α-cristobalite SiO2(101) with 4.9 single silanols per nm², C atom (in C12H29O4Zr; bonded to 3 H and C; one of 8 alike) of reacted Zr(OiPr)4 (turned into C12H29O4Zr (with H from the slab, on O)), coverage 0.61 per nm²
functional: r2SCAN+rVV10
remark: other products may be lower
length of the C–H bond: 1.09 Å
bond length d(C-C): 1.52 Å
height h above the top non-H atom of the adsorbate-free slab: 5.2 Å